DFT results

Within r2SCAN+rVV10, Cd3Tl2Sb3 (C2/m) is found to have a shear modulus of 14.4 GPa, a Young's modulus of 38.8 GPa, a Poisson ratio of 0.35, a density of 7.91 g/cm³, a hydrostatic bulk modulus of 43.0 GPa and a universal anisotropy index of 1.0.